gaseous Ga(C2H5)2(OH)
functional: ωB97X-D3(BJ)
net dipole moment: 1.93 D

Al2O3 [No. 167], cleavage along a (01-12) plane doped with Si at Al sites, corundum-type structure, 2.05 Si per nm² or 1 per 2 primitive cells of the plane, neutral cell, cut between atomic planes 1.35 Å apart, with O outermost on both sides
functional: r2SCAN
remark: on a k-mesh that may miss the band edges
calculated band gap at a rigid opening of 0.25 Å: 1.36 eV
calculated band gap at a rigid opening of 0.38 Å: 1.31 eV
calculated band gap at a rigid opening of 0.45 Å: 1.29 eV
calculated band gap at a rigid opening of 0.65 Å: 1.30 eV
calculated band gap at a rigid opening of 0.9 Å: 1.36 eV
calculated band gap at a rigid opening of 1.4 Å: 1.50 eV

monoclinic ZrO2 [P21/c], Ga on Zr's site next to interstitial F, charge 0, on the O site with 3 Zr at 2.05 to 2.16 Å, atom: F with 2 Zr at 2.15 to 2.19 Å, 7 O at 2.40 to 2.79 Å and 1 Ga at 2.52 Å, part of the defect
functional: PBEsol ΔSCF on r2SCAN geometries
remark: such values missed their lab check, which had only other elements
F 1s XPS chemical shift vs. F on the O site (q = +1): -1.21 eV

the reaction HCOOH* → CHOH* + O* on Mo(110) precovered with 1.1 PhMe per nm², 1.75 nm² cell
functional: rev-vdW-DF2
remark: this method missed its lab check on clean surfaces' barriers
activation energy from the adsorbed reactant: 0.48 eV
reverse Ea relative to isolated adsorbed products: 1.51 eV

Cl/Ru(0001) at a coverage of 4.0 atoms/nm², recoil ejection of RuCl from the surface, kick along the outward normal to the group fragment of 1 Ru and 1 Cl as a whole with ligands that it shared with its neighbours, which has 9 Ru-Ru and 2 Cl-Ru bonds to the surface and whose Ru lies 1.95 Å below the highest atom, 0.76 nm² cell at 0 K
functional: r2SCAN
remark: this method missed its lab check on differences between elements' cohesive energies
frozen-atom removal energy (to take neutral fragment of 1 Ru and 1 Cl far away with every atom frozen): 8.73 eV

clean (10-10) surface of InN, reaction NH2N(CH3)2(g) → NH2* + N(CH3)2* (dissociative adsorption; NH2 goes to the In atom and N(CH3)2 to the N atom) at two bonded surface atoms (bare In and bare N), slab model with a 1.61 nm² lateral cell
functional: r2SCAN+rVV10
remark: this method missed its lab check on barriers; a carrier lies partly on the slab's underside; a higher saddle may lie on the way
ΔE‡ (from the adsorbed state): 2.53 eV
relative energy of the transition state (zero = separated reactants): 0.46 eV
reverse activation energy: 2.80 eV

the reaction SiBrCH3* → CH3* + SiBr* on Si-terminated HfSi(210) (axes b < c < a)
functional: rev-vdW-DF2
C-Si bond length in the transition state (breaking bond): 2.91 Å
magnitude of the TS imaginary frequency with the slab atoms held fixed: 135 1/cm
net QTAIM charge on the adsorbate in the transition state: -0.73 e
ZPE correction to Ea,fwd: -0.07 eV

O-deficient site (V_O) with added S close to the a-Al2O3/a-In3GaZn2O8 interface, depth in a-Al2O3 = 0.4 Å, relative to interface 1
functional: TASK
remark: one site in one model; the glass itself may hold the carrier; the passivant doesn't stay bonded at the defect; its depth differs with its charge; the same calculation in HSE06 missed its lab check
(+6/+4) charge transition level above the a-In3GaZn2O8 VBM: 0.20 eV
(+4/+2) charge transition level above the a-In3GaZn2O8 VBM: 0.52 eV
(+4/0) charge transition level above the a-In3GaZn2O8 VBM: 0.60 eV